Computed values

DD-r2SCAN run on silicon, substitutional Zn dopant paired with interstitial H, ground-state structure at each charge state q finished: defect relaxation volume in charge state -1 at EF = E_VBM = 9.2 Å³, Ω_rel for q = -1 with EF at the conduction-band minimum = 12.0 Å³, min. slope of formation energy vs. (001) biaxial tensile strain across orientational variants of the defect, q = -1, EF = VBM = -78 meV/%, biaxial strain coefficient of the defect formation energy ((001) plane, tensile positive), highest value over all orientations, charge state -1, Fermi energy at the valence-band edge = -62 meV/%, dE_f/dε for uniaxial stress ∥ [110] (ε > 0 in tension, q = -1, EF = E_VBM, min. over orientations) = -44 meV/%, maximum strain derivative of the defect formation energy over orientations, uniaxial tension along [110], charge state -1, Fermi level at the VBM = -24 meV/%
r²SCAN run on gallium arsenide, Zn at the Ga position paired with interstitial H, ground-state structure at each charge state q finished: relaxation volume ΔV_rel of the 0 charge state = 9.6 Å³, strain derivative of the formation energy in charge state 0 under tensile biaxial strain in the (001) plane = -50 meV/%, strain sensitivity of the defect formation energy under [110] uniaxial tensile stress, signed minimum over orientations (q = 0) = -31 meV/%, highest slope of formation energy vs. tensile strain among defect orientations, uniaxial stress along [110], charge 0 = -18 meV/%
DD-r2SCAN run on magnesium oxide, N at the O position paired with Sc at the Mg position, ground-state structure at each charge state q (remark: not checked against measurements) finished: relaxation volume ΔV_rel of the 0 charge state = 7.1 Å³, (dE_f/dε_∥)_min over orientations, (001) biaxial strain, tension positive, q = 0 = -115 meV/%, max. slope of formation energy vs. (001) biaxial tensile strain across orientational variants of the defect, charge 0 = -107 meV/%, strain sensitivity of the defect formation energy under [110] uniaxial tensile stress, signed minimum over orientations (q = 0) = -54 meV/%, highest slope of formation energy vs. tensile strain among defect orientations, uniaxial stress along [110], charge 0 = -50 meV/%
HSE06 run on sinoite (disilicon dinitride oxide), B at the Si position paired with a N-on-O antisite defect, ground-state structure at each charge state q (remark: not checked against measurements) finished: relaxation volume ΔV_rel of the 0 charge state = -5.9 Å³
HSEsol run on wurtzite beryllium oxide, B at the Be position paired with Li at the Be position, ground-state structure at each charge state q (remark: not checked against measurements) finished: relaxation volume ΔV_rel of the 0 charge state = 1.6 Å³, strain derivative of the formation energy in charge state 0 under tensile biaxial strain in the (001) plane = -55 meV/%, strain sensitivity of the defect formation energy under [100] uniaxial tensile stress, signed minimum over orientations (q = 0) = -34 meV/%, highest slope of formation energy vs. tensile strain among defect orientations, uniaxial stress along [100], charge 0 = -14 meV/%
HSE06 run on cubic diamond (carbon), substitutional Al dopant paired with a substitutional Be dopant, ground-state structure at each charge state q finished: defect relaxation volume in charge state +1 at EF = E_VBM = 9.3 Å³, Ω_rel for q = +1 with EF at the conduction-band minimum = 10.1 Å³, change in formation energy per unit tensile biaxial strain in the (001) plane for charge state +1 with the Fermi level at the valence band maximum = -479 meV/%, dE_f/dε for uniaxial stress ∥ [110] (ε > 0 in tension, q = +1, EF = E_VBM, min. over orientations) = -316 meV/%, maximum strain derivative of the defect formation energy over orientations, uniaxial tension along [110], charge state +1, Fermi level at the VBM = -158 meV/%
DD-r2SCAN run on HfO2 [Pca21], La on Hf's site next to a vacancy of O, in its lowest form at each charge (remark: not checked against measurements) finished: relaxation volume ΔV_rel of the 0 charge state = 8.7 Å³
r²SCAN run on gallium phosphide, interstitial Mo, in the lowest-energy configuration along its migration path (remark: not checked against measurements) finished: relaxation volume ΔV_rel of the 0 charge state = 7.0 Å³